Calculations on Ti3NbN in Pm-3m with DFT (PBEsol) yield a volume of 14.1 Å³/atom. Calculations on In3GaSe4 in R3m (+2% biaxial strain in the (0001) plane) with r2SCAN+D3(BJ) yield a theoretical band gap of 0.39 eV. Calculations on InGeP in R3m with PET-OMat-S (machine-learned potential) yield a formation energy of 0.04 eV/atom. With r2SCAN meta-GGA, we obtain for WOs2Ga in P4/mmm an elastic Debye temperature of 357.1 K. With MACE-MPA-0+D3(BJ) (machine-learned potential), we obtain for C4Cl3CoO4Sn in R3 a volume of 20.7 Å³/atom. With DFT-LDA, we obtain for MgZnSn2O6 in R3 (remark: doubtful: it includes the strain energy of another functional's geometry) a formation energy of -2.00 eV/atom. With r2SCAN meta-GGA, we obtain for NdGaO3 in Pm-3m a net magnetic moment of 0.60 μB/atom. With rVV10, we obtain for Fe2CrCSn in P4/mmm (+1% biaxial strain in the (001) plane) a net magnetic moment of 0.78 μB/atom. With BLYP, we obtain for HfFeMg4 in F-43m (remark: not the ground state) a density of states within about 0.2 eV of the Fermi level of 0.717 states/eV per atom, a spin polarisation near the Fermi level of 2.89 % and a largest spin moment on one atom of 2.451 μB. Calculations on Mg6OsS6O2 in I4/mmm with HSE06 hybrid DFT yield a density of 3.700 g/cm³, a mean distance to the nearest neighbour of 2.374 Å, a lattice constant a of 7.041 Å, a lattice constant c of 10.14 Å and a mean distance from the Os site to its 2 nearest neighbours of 1.990 Å. With WC, we obtain for ZrSiC2 in P63mc a formation energy of -0.01 eV/atom. With r2SCAN meta-GGA, we obtain for TaIr3Al2 in P4/mmm (at 10 GPa) a volume of 13.7 Å³/atom. With N12-SX, we obtain for LiICl2 in P63/mmc (at 2 GPa) a theoretical smallest direct gap of 1.833 eV, a hole mass (harmonic mean over directions) of 0.801 m_e and a median energy of the optical transitions of 9.125 eV. Calculations on TiZr2C2 in Immm with RPA@r2SCAN yield a formation energy of -0.76 eV/atom. Calculations on SnSi2O6 in C222 (-1.2% biaxial strain in the (001) plane) with HSE06@PBE yield a theoretical band gap of 5.18 eV. Calculations on Ta2Nb2MoP5 in P-6m2 (-0.75% uniaxial strain along [11-20]) with PET-OMat-S (machine-learned potential) yield a volume of 15.7 Å³/atom. With DFT (PBEsol), we obtain for Mo2Al3 in I4/mmm a volume of 15.1 Å³/atom. With HSE06 hybrid DFT, we obtain for MgCd3S2Se2 in R3m (+3% biaxial strain in the (0001) plane) a volume of 21.7 Å³/atom. Calculations on TaAs in Pnma with MGGAC yield a reflectance at 589 nm of 45.40 %, a refractive index at 589 nm of 3.484, an extinction coefficient at 589 nm of 2.327, a refractive index at 193 nm of 2.419 and an extinction coefficient at 193 nm of 2.364. Calculations on La2OSeF2 in R-3m with DFT (PBEsol) yield a theoretical band gap of 2.67 eV. Calculations on CsGaCl3 in Pm-3m (started as P1) with r2SCAN meta-GGA yield an energy relative to the Pm-3m structure of 0.00 meV/atom, a Poisson's ratio (Hill average) of 0.298, a longitudinal speed of sound in a polycrystal of 3.876 km/s, a transverse speed of sound in a polycrystal of 2.079 km/s and an elastic Debye temperature of 229.7 K. Calculations on Ta2Cr in I4/mmm (+1% uniaxial strain along [110], other dimensions held) with v2-sregTM yield a density of states within about 0.2 eV of the Fermi level of 1.168 states/eV per atom and a mean Fermi velocity of 3.670 10⁵ m/s. Calculations on wolframite InTaO4 in P2/c (-2% uniaxial strain along [100]) with HSE06@PBE yield a theoretical band gap of 5.52 eV. With r2SCAN+rVV10, we obtain for GeSnO2I2 in P4mm a formation energy of -0.96 eV/atom.